Relaxed structures from a DFT study of a Si dangling bond (backed by two O and one Si) near the interface of SiO2 on Si0.75Ge0.25(110) strained to Si

They can include metastable forms and reference structures, such as a clean host or a free molecule. Learned potentials proposed many of the starting structures, and made any amorphous part.

A reaction's end (Ge24H8NO73Si128, net moment 1 μB), relaxed in r2SCAN:
234
Lattice="10.8886 0 0 0 11.5491 0 -0.1192 0.8476 31.2664" pbc="T T T"
Si 1.482 0.322 0.621
Si 7.922 2.158 0.639
Si 1.491 4.096 0.56
Si 1.453 7.898 0.638
Si 2.848 6.034 0.686
Si 7.953 6.075 0.655
Si 2.717 9.881 0.695
Si 2.884 2.205 0.779
Si 6.671 4.131 0.844
Si 6.701 8.036 0.847
Si 8.062 9.937 0.812
Si 6.617 0.215 0.85
Si -0.004 0.302 2.504
Si 9.488 2.201 2.454
Si 0.007 4.119 2.461
Si 9.489 6.026 2.472
Ge 0.007 7.954 2.557
Si 9.531 9.926 2.619
Si 4.019 6.05 2.713
Si 3.978 9.906 2.684
Si 5.337 0.247 2.779
Si 4.035 2.18 2.788
Ge 5.388 4.121 2.812
Ge 5.384 7.998 2.793
Si 1.234 0.271 4.536
Si 8.156 2.194 4.462
Si 1.28 4.162 4.489
Si 8.194 6.047 4.497
Si 6.781 0.291 4.609
Ge 2.606 2.2 4.647
Si 2.66 6.049 4.603
Si 1.292 7.945 4.596
Ge 2.638 9.902 4.627
Ge 8.179 9.905 4.601
Si 6.853 4.13 4.653
Si 6.818 7.948 4.667
Si 10.85 0.248 6.503
Ge 9.469 2.176 6.472
Ge -0.022 4.158 6.491
Si 5.471 4.151 6.549
Si 4.082 6.048 6.496
Si 9.494 6.093 6.462
Si 10.861 7.982 6.535
Si 5.457 0.261 6.553
Ge 4.079 2.214 6.585
Si 5.432 7.975 6.565
Si 4.083 9.904 6.551
Si 9.514 9.894 6.575
Ge 8.126 6.073 8.422
Ge 1.351 0.277 8.459
Si 6.797 0.273 8.476
Si 2.706 2.231 8.524
Si 8.13 2.199 8.46
Si 1.341 4.118 8.467
Si 6.781 4.112 8.48
Ge 2.723 6.06 8.466
Si 1.345 8.008 8.454
Si 6.753 8.02 8.515
Si 2.746 9.886 8.488
Si 8.152 9.908 8.492
Si -0.019 0.284 10.427
Si 9.507 2.2 10.379
Si -0.001 4.098 10.395
Ge 5.426 4.137 10.443
Si 4.095 6.104 10.419
Ge 9.561 6.08 10.392
Si 0.031 8.036 10.408
Si 4.05 9.879 10.445
Si 9.529 9.916 10.396
Ge 5.418 11.829 10.428
Si 4.025 2.214 10.452
Si 5.443 8.005 10.471
Si 8.154 2.21 12.306
Si 1.341 4.122 12.329
Ge 2.697 6.085 12.34
Si 1.37 11.821 12.342
Si 2.699 2.205 12.384
Si 6.803 4.113 12.388
Ge 8.152 6.073 12.379
Si 1.328 8.04 12.367
Si 6.759 8.012 12.425
Si 2.733 9.913 12.399
Ge 8.177 9.919 12.372
Si 6.794 11.859 12.379
Ge 9.556 2.244 14.23
Si 4.088 2.199 14.291
Si 5.455 4.1 14.306
Si 0.035 4.18 14.273
Ge 4.136 6.094 14.307
Si 9.561 6.088 14.293
Si -0.013 8.01 14.295
Ge 0.046 11.806 14.335
Si 5.448 11.853 14.304
Si 5.453 8.064 14.392
Si 9.511 9.898 14.36
Si 4.061 9.953 14.377
Si 1.491 4.125 16.119
Si 6.782 4.12 16.231
Si 2.762 6.056 16.241
Ge 8.116 6.087 16.198
Si 8.102 9.939 16.247
Si 6.788 11.861 16.228
Si 2.818 2.2 16.256
Ge 8.24 2.225 16.251
Ge 1.371 8.015 16.263
Si 1.38 11.887 16.321
Si 6.722 8.051 16.396
Si 2.752 9.973 16.364
Si 0.234 4.212 18.035
Si 9.576 5.962 18.04
Si 10.717 8.02 18.114
Si 9.452 10.03 18.134
Si 4.163 2.221 18.204
Si 9.694 2.375 18.162
Si 5.494 4.151 18.191
Si 4.072 6.016 18.167
Si 5.49 11.828 18.171
Si 0.002 11.871 18.249
Si 5.31 7.979 18.351
Si 4.042 10.018 18.355
H 3.255 2.207 19.394
O 8.685 2.824 19.399
O 8.725 5.588 19.435
O 6.454 4.215 19.548
O 1.093 4.341 19.464
O 6.479 11.739 19.505
O 3.183 5.975 19.566
O 8.58 10.093 19.584
O 0.892 11.641 19.627
O 6.075 7.685 19.823
O 3.21 10.371 19.767
Si 8.017 4.198 19.934
Si 0.514 7.963 20.3
Si 1.969 5.33 20.392
Si 7.439 10.876 20.45
H 9.19 8.787 20.641
Si 1.842 10.725 20.557
O 1.065 6.582 20.931
O 1.165 9.289 20.935
H 9.265 7.18 21.102
N 9.759 8.073 21.125
Si 6.058 8.217 21.339
O 6.699 9.709 21.306
O 8.248 4.179 21.513
O 8.105 11.894 21.515
O 2.496 4.54 21.685
O 4.585 8.308 22.014
O 1.967 11.477 21.972
H 9.862 8.373 22.094
O 6.903 7.216 22.336
O 3.101 2.122 22.593
O 4.951 3.999 22.581
Si 3.354 3.711 22.744
Si 7.704 0.845 23.002
O 6.598 2.013 22.99
Si 8.697 4.598 22.982
O 9.102 6.181 23.074
Si 2.087 1.005 23.169
O 9.962 3.744 23.471
O 0.705 1.716 23.631
Si 6.064 3.402 23.61
Si 7.966 7.243 23.579
Si 4.401 8.383 23.627
O 8.366 8.827 23.711
O 9.03 1.299 23.775
O 7.027 11.169 23.776
O 7.351 4.356 23.862
O 3.163 9.318 24.016
Si 10.211 2.308 24.191
O 4.084 6.895 24.204
O 2.923 4.077 24.27
O 5.787 8.951 24.27
Si 7.197 9.732 24.443
O 2.671 11.807 24.484
O 0.752 10.123 24.863
O 5.312 3.244 25.043
Si 2.354 10.308 25.017
O 7.721 6.82 25.127
H 0.283 9.392 25.269
Si 3.878 3.805 25.564
Si 3.58 6.705 25.742
O 10.122 2.54 25.795
O 1.972 6.931 25.843
O 7.571 9.954 25.994
O 10.251 7.156 26.099
O 9.056 4.877 26.343
O 4.01 5.247 26.298
Si 8.78 6.467 26.321
H 6.626 0.724 26.509
O 3.229 2.7 26.522
O 2.834 10.048 26.543
O 4.326 7.862 26.573
Si 0.768 7.028 26.918
Si 9.448 3.433 26.971
Si 6.737 10.911 27.029
O 5.285 10.27 27.207
Si 4.04 9.277 27.308
O 8.108 2.791 27.621
O 8.15 7.052 27.676
O 1.352 1.325 27.788
O 0.968 8.33 27.84
O 0.822 5.773 27.901
Si 2.626 2.297 27.956
O 10.456 3.584 28.227
O 7.458 10.903 28.47
O 9.848 12.043 28.548
O 2.155 3.653 28.712
O 9.663 9.444 28.704
O 3.719 1.498 28.843
Si 0.766 4.472 28.841
O 7.371 4.952 28.909
O 3.825 8.87 28.858
Si 7.433 3.353 28.991
Si 7.412 6.549 29.02
Si 0.34 9.192 29.045
Si 0.523 12.136 28.962
O 5.907 2.848 29.062
O 5.905 7.146 29.076
O 1.097 10.624 29.106
Si 8.92 10.829 29.108
Si 4.784 2.074 29.919
Si 4.752 7.981 29.862
O 8.289 2.909 30.303
O 8.304 6.975 30.311
O 0.653 1.34 30.388
O 0.528 4.872 30.385
O 0.486 8.505 30.493
O 3.774 6.965 30.657
O 8.864 10.913 30.711
O 5.507 0.914 30.777
H 3.537 10.752 30.817
O 3.98 3.064 30.911
O 5.505 8.999 30.859
H 5.59 5.03 30.981

A reaction's end (Ge24H8NO73Si128, net moment 1 μB), relaxed in r2SCAN:
234
Lattice="10.8886 0 0 0 11.5491 0 -0.1192 0.8476 31.2664" pbc="T T T"
Si 1.503 4.097 0.544
Si 1.489 0.321 0.618
Si 7.934 2.156 0.625
Si 7.968 6.076 0.621
Si 1.46 7.898 0.647
Si 2.86 6.035 0.676
Si 2.724 9.88 0.694
Si 6.631 0.212 0.846
Si 2.896 2.203 0.764
Si 6.686 4.131 0.827
Si 6.71 8.031 0.834
Si 8.073 9.931 0.808
Si 9.497 2.2 2.447
Si 0.006 0.301 2.504
Si 0.019 4.119 2.452
Si 9.497 6.024 2.454
Ge 0.018 7.95 2.566
Si 9.542 9.922 2.618
Si 4.03 6.046 2.707
Si 3.99 9.904 2.682
Si 5.348 0.248 2.775
Si 4.046 2.181 2.778
Ge 5.405 4.121 2.8
Ge 5.396 7.993 2.786
Si 1.244 0.27 4.536
Si 8.165 2.193 4.456
Si 1.289 4.159 4.483
Si 8.204 6.043 4.483
Si 6.788 0.289 4.607
Ge 2.617 2.199 4.637
Si 6.861 4.128 4.647
Si 2.672 6.045 4.597
Si 1.305 7.943 4.601
Ge 2.65 9.901 4.626
Ge 8.187 9.903 4.596
Si 6.828 7.945 4.662
Si 10.857 0.245 6.501
Ge 9.473 2.17 6.47
Si 5.477 4.144 6.544
Ge -0.015 4.151 6.486
Si 4.088 6.042 6.496
Si 9.502 6.088 6.454
Si -0.02 7.98 6.538
Si 5.465 0.259 6.55
Ge 4.083 2.208 6.579
Si 5.44 7.971 6.562
Si 4.089 9.899 6.551
Si 9.518 9.889 6.57
Ge 8.133 6.063 8.413
Ge 1.354 0.268 8.46
Si 6.8 0.267 8.479
Si 2.71 2.222 8.519
Si 8.136 2.19 8.46
Si 1.344 4.108 8.469
Si 6.785 4.103 8.479
Ge 2.727 6.051 8.465
Si 1.348 7.997 8.461
Si 6.758 8.006 8.516
Si 2.748 9.876 8.49
Si 8.154 9.899 8.487
Si 4.024 2.204 10.45
Si 9.504 2.189 10.385
Si 0.001 4.09 10.399
Ge 5.429 4.126 10.444
Si 4.089 6.087 10.421
Ge 9.556 6.066 10.386
Si 0.031 8.022 10.413
Si 9.525 9.902 10.4
Si -0.021 11.821 10.427
Ge 5.417 11.818 10.434
Si 5.441 7.989 10.472
Si 4.048 9.865 10.459
Si 8.15 2.195 12.315
Si 1.336 4.105 12.339
Ge 2.694 6.069 12.347
Si 1.361 11.807 12.347
Si 2.694 2.19 12.379
Si 6.8 4.098 12.393
Ge 8.15 6.057 12.372
Si 1.324 8.023 12.385
Si 6.758 7.995 12.43
Si 2.727 9.901 12.412
Ge 8.175 9.903 12.371
Si 6.792 11.838 12.388
Si 4.081 2.176 14.279
Ge 9.536 2.22 14.251
Si 5.445 4.078 14.308
Si 0.023 4.156 14.282
Ge 4.117 6.072 14.329
Si 9.547 6.065 14.293
Si -0.013 7.985 14.324
Ge 0.034 11.786 14.337
Si 5.44 11.83 14.312
Si 5.454 8.035 14.401
Si 4.056 9.922 14.384
Si 9.504 9.873 14.354
Si 1.476 4.102 16.132
Si 2.8 2.179 16.23
Si 6.756 4.093 16.243
Ge 8.106 6.048 16.191
Si 8.103 9.92 16.242
Ge 8.22 2.198 16.277
Si 2.733 6.046 16.259
Ge 1.302 7.983 16.333
Si 6.772 11.834 16.252
Si 1.387 11.86 16.314
Si 6.73 8.019 16.403
Si 2.728 9.923 16.369
Si 9.555 5.875 18.036
Si 0.233 4.156 18.062
Si 9.433 10.07 18.141
Si 4.116 2.197 18.187
Si 9.686 2.327 18.192
Si 5.458 4.116 18.207
Si 4.046 5.997 18.197
Si 10.584 7.991 18.249
Si 5.45 11.817 18.2
Si 0.026 11.855 18.247
Si 5.317 7.942 18.371
Si 4.029 9.972 18.371
H 8.982 7.89 18.543
H 3.191 2.185 19.361
O 8.675 2.734 19.435
O 8.677 5.471 19.385
O 1.089 4.31 19.477
O 8.546 10.271 19.526
O 6.422 4.106 19.552
O 3.124 5.99 19.563
O 0.903 11.602 19.617
O 6.388 11.798 19.561
O 6.114 7.654 19.811
O 3.168 10.275 19.76
Si 7.984 4.11 19.955
Si 1.925 5.337 20.418
Si 0.275 7.929 20.515
Si 7.406 10.933 20.458
Si 1.807 10.649 20.569
H 9.007 7.308 20.915
O 0.99 6.541 20.958
O 1.099 9.248 20.951
H 9.206 8.919 21.135
N 9.636 8.015 21.281
Si 6.137 8.198 21.332
O 6.689 9.72 21.26
O 8.189 4.144 21.529
O 8.06 11.919 21.553
O 2.503 4.539 21.685
O 4.664 8.227 22.015
O 1.987 11.437 21.956
O 7.042 7.24 22.296
O 3.057 2.112 22.591
O 4.938 3.969 22.605
Si 3.338 3.695 22.754
Si 8.69 4.55 22.995
Si 7.665 0.809 23.061
O 6.582 1.995 23.053
O 9.2 6.08 23.096
Si 2.08 0.959 23.164
O 9.925 3.622 23.429
Si 8.188 7.302 23.473
O 0.68 1.619 23.642
Si 6.055 3.395 23.645
Si 4.46 8.324 23.623
O 8.433 8.904 23.714
O 6.952 11.133 23.798
O 8.997 1.2 23.863
O 7.348 4.335 23.893
O 3.215 9.27 23.981
Si 10.191 2.226 24.201
O 4.114 6.848 24.218
O 2.906 4.061 24.282
O 5.824 8.889 24.292
Si 7.216 9.7 24.461
O 2.699 11.768 24.47
H 0.368 9.207 24.792
O 0.79 10.068 24.811
O 7.846 6.878 25.036
Si 2.388 10.254 24.969
O 5.298 3.248 25.077
Si 3.857 3.798 25.577
O 10.14 2.524 25.8
Si 3.605 6.696 25.754
O 2.004 6.972 25.85
O 7.578 9.948 26.015
O 10.296 7.16 26.122
O 9.081 4.883 26.319
O 3.982 5.231 26.329
Si 8.814 6.48 26.27
H 6.641 0.728 26.528
O 3.209 2.687 26.532
O 2.851 10.007 26.508
O 4.372 7.841 26.586
Si 0.806 7.038 26.931
Si 9.465 3.442 26.95
Si 6.743 10.909 27.033
O 5.285 10.28 27.219
Si 4.057 9.265 27.292
O 8.124 2.803 27.61
O 8.139 7.033 27.628
O 1.354 1.305 27.806
O 0.89 5.757 27.887
O 1.001 8.307 27.899
Si 2.627 2.278 27.966
O 10.465 3.596 28.219
O 7.453 10.894 28.486
O 9.846 12.033 28.554
O 2.159 3.622 28.749
O 9.665 9.429 28.712
O 3.729 1.483 28.85
Si 0.783 4.469 28.833
O 7.373 4.951 28.921
O 3.832 8.868 28.85
Si 7.449 3.352 28.978
Si 7.425 6.55 28.985
Si 0.517 12.124 28.973
O 5.926 2.834 29.063
O 5.92 7.15 29.075
Si 0.339 9.182 29.065
O 1.092 10.617 29.143
Si 8.92 10.815 29.105
Si 4.761 7.983 29.848
Si 4.8 2.062 29.913
O 8.304 2.906 30.296
O 8.319 6.981 30.282
O 0.64 1.335 30.401
O 0.534 4.882 30.378
O 0.462 8.509 30.529
O 3.789 6.968 30.657
O 8.877 10.902 30.714
O 5.518 0.904 30.78
H 3.55 10.747 30.822
O 4.004 3.054 30.914
O 5.508 9.001 30.857
H 5.591 5.026 30.979

A reaction's end (Ge24H8NO73Si128, net moment 1 μB), relaxed in HSE06:
234
Lattice="10.8886 0 0 0 11.5491 0 -0.1192 0.8476 31.2664" pbc="T T T"
Si 1.485 0.316 0.648
Si 1.492 4.091 0.571
Si 7.92 2.162 0.662
Si 2.846 6.033 0.693
Si 7.948 6.074 0.665
Si 1.452 7.897 0.657
Si 2.717 9.877 0.725
Si 2.884 2.201 0.799
Si 8.049 9.938 0.822
Si 6.611 0.221 0.868
Si 6.668 4.131 0.863
Si 6.695 8.033 0.861
Si -0.01 0.301 2.519
Si 9.486 2.201 2.471
Si 0.003 4.119 2.47
Si 9.484 6.023 2.481
Ge 0 7.951 2.571
Si 9.526 9.926 2.624
Si 4.014 6.047 2.722
Si 3.977 9.905 2.708
Si 5.333 0.246 2.796
Si 4.036 2.179 2.804
Ge 5.387 4.122 2.831
Ge 5.379 7.994 2.81
Si 1.227 0.269 4.547
Si 8.152 2.193 4.472
Si 1.276 4.163 4.494
Si 8.193 6.045 4.504
Si 6.779 0.29 4.62
Si 2.656 6.048 4.61
Si 1.289 7.943 4.608
Ge 2.633 9.901 4.646
Ge 8.177 9.904 4.608
Ge 2.599 2.199 4.657
Si 6.854 4.13 4.668
Si 6.818 7.944 4.679
Si 10.845 0.245 6.511
Ge 9.465 2.173 6.479
Ge -0.026 4.157 6.497
Si 4.081 6.047 6.499
Si 9.492 6.094 6.466
Si 10.858 7.982 6.543
Si 5.457 0.26 6.56
Ge 4.078 2.213 6.591
Si 5.469 4.151 6.557
Si 5.43 7.973 6.573
Si 4.084 9.902 6.562
Si 9.511 9.892 6.581
Ge 8.121 6.073 8.423
Ge 1.351 0.275 8.462
Si 6.797 0.272 8.479
Si 2.704 2.231 8.529
Si 8.127 2.197 8.463
Si 1.339 4.117 8.471
Si 6.778 4.11 8.483
Ge 2.72 6.061 8.466
Si 1.343 8.01 8.457
Si 6.75 8.021 8.519
Si 2.745 9.884 8.495
Si 8.149 9.907 8.495
Si -0.023 0.284 10.426
Si 9.506 2.201 10.376
Si -0.003 4.096 10.395
Ge 5.422 4.137 10.444
Si 4.095 6.107 10.416
Ge 9.564 6.081 10.388
Si 0.03 8.04 10.406
Si 4.05 9.876 10.448
Si 9.529 9.917 10.395
Ge 5.415 11.827 10.428
Si 4.023 2.214 10.453
Si 5.442 8.006 10.474
Si 8.153 2.212 12.298
Si 1.34 4.122 12.324
Ge 2.694 6.088 12.334
Si 1.37 11.821 12.335
Si 2.696 2.205 12.38
Si 6.804 4.113 12.383
Ge 8.153 6.075 12.374
Si 1.325 8.046 12.361
Si 6.759 8.014 12.422
Si 2.731 9.914 12.396
Ge 8.178 9.92 12.37
Si 6.796 11.863 12.374
Ge 9.562 2.248 14.216
Si 4.089 2.201 14.277
Si 5.453 4.1 14.294
Si 0.039 4.185 14.267
Ge 4.141 6.097 14.297
Si 9.567 6.091 14.285
Si -0.012 8.012 14.289
Ge 0.047 11.807 14.326
Si 5.448 11.857 14.293
Si 5.454 8.07 14.386
Si 9.513 9.897 14.358
Si 4.066 9.958 14.367
Si 1.501 4.128 16.107
Si 2.825 2.202 16.24
Ge 8.243 2.228 16.234
Si 6.783 4.122 16.21
Si 2.768 6.059 16.229
Ge 8.113 6.092 16.181
Si 8.1 9.942 16.239
Si 6.79 11.864 16.211
Ge 1.374 8.018 16.252
Si 2.755 9.978 16.346
Si 1.386 11.891 16.306
Si 6.717 8.057 16.388
Si 0.24 4.217 18.02
Si 9.576 5.961 18.021
Si 9.702 2.379 18.141
Si 10.71 8.023 18.096
Si 9.452 10.037 18.124
Si 4.173 2.221 18.182
Si 5.503 4.148 18.169
Si 4.079 6.01 18.155
Si 5.496 11.828 18.153
Si 0.006 11.875 18.228
Si 5.301 7.981 18.344
Si 4.042 10.025 18.337
H 3.266 2.211 19.369
O 8.701 2.822 19.381
O 8.729 5.581 19.412
O 6.467 4.204 19.518
O 1.09 4.348 19.45
O 3.191 5.953 19.549
O 6.485 11.727 19.483
O 8.594 10.103 19.58
O 0.891 11.649 19.606
O 3.205 10.388 19.739
O 6.062 7.695 19.816
Si 8.026 4.193 19.91
Si 0.521 7.968 20.279
Si 1.972 5.329 20.377
Si 7.442 10.877 20.437
Si 1.84 10.735 20.534
H 9.208 8.793 20.634
O 1.081 6.592 20.903
O 1.176 9.294 20.9
H 9.287 7.191 21.112
N 9.778 8.083 21.12
Si 6.062 8.221 21.332
O 6.705 9.708 21.288
O 8.252 4.174 21.489
O 8.09 11.899 21.507
O 2.484 4.548 21.678
O 4.596 8.312 22.018
O 1.947 11.478 21.954
H 9.894 8.392 22.084
O 6.91 7.223 22.326
O 3.055 2.124 22.572
O 4.928 3.973 22.568
Si 3.331 3.705 22.734
Si 7.688 0.835 22.996
O 6.584 2.002 22.995
Si 8.679 4.591 22.961
O 9.091 6.17 23.056
Si 2.055 1.002 23.155
O 9.93 3.729 23.467
O 0.673 1.701 23.627
Si 6.045 3.393 23.596
Si 7.97 7.238 23.571
Si 4.411 8.384 23.627
O 8.374 8.819 23.705
O 9.007 1.284 23.78
O 7.324 4.36 23.825
O 7.015 11.15 23.757
O 3.192 9.339 24.014
Si 10.184 2.298 24.19
O 4.063 6.905 24.203
O 2.913 4.067 24.262
O 5.805 8.925 24.271
Si 7.205 9.723 24.433
O 2.654 11.813 24.467
O 0.772 10.104 24.863
O 5.301 3.246 25.032
Si 2.369 10.314 25.012
O 7.739 6.814 25.12
H 0.313 9.376 25.281
Si 3.868 3.804 25.554
Si 3.568 6.707 25.74
O 10.097 2.537 25.793
O 1.963 6.928 25.858
O 7.586 9.962 25.976
O 10.249 7.142 26.126
O 4.002 5.247 26.28
Si 8.776 6.46 26.329
O 9.042 4.871 26.352
H 6.624 0.723 26.498
O 3.224 2.705 26.521
O 2.859 10.059 26.535
O 4.317 7.858 26.573
Si 0.767 7.029 26.939
Si 9.445 3.433 26.977
Si 6.752 10.91 27.015
O 5.308 10.254 27.198
Si 4.054 9.277 27.303
O 8.118 2.794 27.652
O 8.133 7.042 27.679
O 1.367 1.323 27.816
O 0.833 5.786 27.932
O 0.965 8.336 27.851
Si 2.636 2.303 27.96
O 10.47 3.594 28.215
O 7.48 10.908 28.449
O 9.866 12.04 28.575
O 2.163 3.659 28.709
O 9.672 9.448 28.728
O 3.74 1.518 28.841
Si 0.774 4.472 28.848
O 7.377 4.953 28.931
O 3.846 8.875 28.854
Si 7.443 3.358 29.019
Si 7.408 6.548 29.032
Si 0.539 12.131 28.986
O 5.92 2.856 29.096
O 5.901 7.137 29.091
Si 0.347 9.194 29.062
O 1.109 10.621 29.123
Si 8.926 10.832 29.116
Si 4.787 2.084 29.936
Si 4.752 7.98 29.868
O 8.296 2.922 30.332
O 8.295 6.976 30.323
O 0.667 1.325 30.414
O 0.538 4.853 30.395
O 0.496 8.511 30.509
O 3.763 6.977 30.663
O 8.832 10.914 30.714
O 5.501 0.925 30.799
O 3.969 3.062 30.924
O 5.506 8.989 30.87
H 3.541 10.749 30.851
H 5.585 5.025 31.003

A reaction's end (Ge24H8NO73Si128, net moment 1 μB), relaxed in HSE06:
234
Lattice="10.8886 0 0 0 11.5491 0 -0.1192 0.8476 31.2664" pbc="T T T"
Si 1.493 0.317 0.643
Si 7.933 2.162 0.649
Si 1.504 4.094 0.553
Si 7.964 6.077 0.631
Si 2.859 6.035 0.683
Si 1.461 7.898 0.663
Si 2.725 9.878 0.721
Si 2.896 2.202 0.783
Si 6.684 4.134 0.846
Si 6.705 8.03 0.847
Si 8.061 9.934 0.817
Si 6.626 0.219 0.864
Si 0.001 0.302 2.518
Si 9.496 2.202 2.464
Si 0.016 4.121 2.459
Si 9.493 6.022 2.464
Ge 0.013 7.949 2.578
Si 9.538 9.924 2.621
Si 4.026 6.046 2.715
Si 3.99 9.905 2.702
Si 5.345 0.248 2.791
Si 4.048 2.181 2.792
Ge 5.404 4.124 2.818
Ge 5.392 7.992 2.8
Si 1.238 0.269 4.545
Si 8.162 2.193 4.465
Si 1.285 4.162 4.486
Si 8.204 6.043 4.49
Si 6.787 0.29 4.617
Ge 2.611 2.2 4.645
Si 2.669 6.046 4.603
Si 1.302 7.942 4.611
Ge 2.646 9.902 4.642
Ge 8.186 9.904 4.601
Si 6.863 4.13 4.661
Si 6.829 7.943 4.672
Si 10.854 0.243 6.508
Ge 9.471 2.169 6.476
Ge -0.017 4.152 6.49
Si 4.088 6.043 6.497
Si 9.502 6.091 6.456
Si -0.022 7.981 6.544
Si 5.465 0.258 6.557
Ge 4.083 2.209 6.583
Si 5.477 4.146 6.55
Si 5.439 7.971 6.568
Si 4.091 9.899 6.56
Si 9.517 9.889 6.575
Ge 8.13 6.065 8.412
Ge 1.355 0.267 8.462
Si 6.801 0.267 8.481
Si 2.708 2.223 8.521
Si 8.133 2.19 8.462
Si 1.343 4.108 8.47
Si 6.783 4.102 8.482
Ge 2.725 6.052 8.464
Si 1.347 8 8.461
Si 6.755 8.009 8.519
Si 2.749 9.874 8.494
Si 8.152 9.899 8.488
Si 4.021 2.204 10.449
Si 9.503 2.189 10.382
Si 0 4.087 10.397
Ge 5.426 4.126 10.443
Si 4.089 6.09 10.418
Ge 9.559 6.067 10.382
Si 0.031 8.026 10.411
Si 9.525 9.903 10.397
Si -0.023 11.821 10.426
Ge 5.414 11.817 10.433
Si 5.441 7.99 10.473
Si 4.047 9.863 10.46
Si 8.149 2.195 12.307
Si 1.336 4.104 12.334
Ge 2.691 6.072 12.342
Si 1.362 11.805 12.34
Si 2.691 2.189 12.373
Si 6.8 4.097 12.388
Ge 8.149 6.058 12.367
Si 1.322 8.028 12.38
Si 6.757 7.996 12.428
Si 2.726 9.902 12.408
Ge 8.174 9.903 12.368
Si 6.792 11.84 12.384
Ge 9.539 2.221 14.239
Si 4.081 2.175 14.268
Si 5.442 4.077 14.297
Si 0.025 4.158 14.274
Ge 4.118 6.074 14.323
Si 9.55 6.066 14.284
Si -0.014 7.987 14.315
Ge 0.035 11.784 14.328
Si 5.439 11.83 14.303
Si 5.454 8.039 14.398
Si 4.055 9.923 14.377
Si 9.502 9.871 14.35
Si 1.482 4.1 16.119
Si 2.805 2.179 16.216
Si 6.759 4.092 16.222
Ge 8.102 6.052 16.175
Si 8.101 9.921 16.236
Si 6.773 11.833 16.237
Ge 8.221 2.198 16.261
Si 2.734 6.045 16.252
Ge 1.3 7.982 16.322
Si 1.391 11.861 16.301
Si 6.727 8.023 16.4
Si 2.726 9.925 16.356
Si 0.238 4.159 18.047
Si 9.555 5.872 18.017
Si 9.434 10.074 18.132
Si 4.126 2.196 18.167
Si 9.692 2.33 18.171
Si 5.468 4.112 18.183
Si 4.052 5.989 18.185
Si 10.58 7.994 18.233
Si 5.452 11.813 18.182
Si 0.028 11.859 18.229
Si 5.307 7.944 18.366
Si 4.023 9.977 18.357
H 8.974 7.875 18.514
H 3.203 2.191 19.339
O 8.687 2.734 19.415
O 8.682 5.464 19.363
O 6.434 4.099 19.521
O 1.089 4.314 19.46
O 8.557 10.277 19.52
O 6.39 11.782 19.538
O 3.143 5.958 19.554
O 0.904 11.613 19.598
O 3.166 10.294 19.742
O 6.094 7.662 19.806
Si 7.992 4.105 19.931
Si 1.929 5.332 20.404
Si 7.408 10.931 20.444
Si 0.281 7.931 20.494
Si 1.802 10.658 20.549
O 1.01 6.551 20.926
H 9.024 7.307 20.92
O 1.103 9.252 20.912
H 9.226 8.917 21.142
O 6.695 9.717 21.241
N 9.655 8.013 21.278
Si 6.138 8.201 21.326
O 8.194 4.136 21.504
O 8.043 11.923 21.542
O 2.485 4.539 21.681
O 1.96 11.436 21.944
O 4.673 8.233 22.02
O 7.046 7.246 22.287
O 3.012 2.11 22.575
O 4.912 3.942 22.591
Si 3.313 3.685 22.746
Si 8.671 4.541 22.975
Si 7.649 0.799 23.051
O 6.561 1.979 23.053
O 9.183 6.068 23.081
Si 2.047 0.954 23.154
O 9.897 3.612 23.427
Si 8.185 7.293 23.469
O 0.648 1.607 23.64
Si 6.034 3.382 23.629
Si 4.467 8.328 23.625
O 8.437 8.892 23.711
O 6.946 11.114 23.78
O 8.974 1.194 23.859
O 7.32 4.332 23.855
O 3.238 9.291 23.98
Si 10.164 2.218 24.2
O 4.094 6.86 24.217
O 2.895 4.051 24.275
O 5.838 8.87 24.294
Si 7.223 9.691 24.453
O 2.679 11.773 24.457
H 0.403 9.179 24.778
O 0.807 10.045 24.816
O 7.859 6.869 25.034
Si 2.399 10.259 24.967
O 5.287 3.247 25.065
Si 3.848 3.797 25.567
O 10.113 2.52 25.797
Si 3.594 6.699 25.752
O 1.996 6.97 25.864
O 7.59 9.955 25.999
O 10.293 7.142 26.147
O 9.064 4.875 26.326
O 3.975 5.231 26.31
Si 8.81 6.472 26.279
H 6.639 0.727 26.517
O 3.205 2.693 26.532
O 2.874 10.018 26.502
O 4.363 7.837 26.586
Si 9.46 3.441 26.957
Si 0.805 7.039 26.95
Si 6.755 10.909 27.021
O 5.305 10.267 27.211
Si 4.07 9.264 27.289
O 8.133 2.805 27.642
O 8.127 7.023 27.633
O 1.37 1.302 27.832
O 0.903 5.771 27.916
O 0.996 8.313 27.908
Si 2.637 2.284 27.971
O 10.479 3.607 28.205
O 7.474 10.9 28.466
O 9.864 12.031 28.579
O 2.166 3.627 28.746
O 9.674 9.434 28.736
O 3.75 1.503 28.848
Si 0.792 4.47 28.838
O 3.852 8.873 28.847
O 7.378 4.953 28.944
Si 7.459 3.358 29.007
Si 7.423 6.549 28.997
Si 0.534 12.12 28.996
O 5.939 2.843 29.097
O 5.918 7.143 29.089
Si 0.346 9.185 29.081
Si 8.926 10.819 29.114
O 1.104 10.614 29.16
Si 4.803 2.074 29.93
Si 4.763 7.983 29.854
O 8.311 2.92 30.326
O 8.311 6.983 30.295
O 0.655 1.323 30.424
O 0.544 4.865 30.387
O 0.473 8.515 30.542
O 3.781 6.98 30.662
O 8.847 10.907 30.717
O 5.512 0.916 30.803
O 3.993 3.055 30.926
O 5.509 8.993 30.868
H 3.554 10.747 30.852
H 5.586 5.022 31
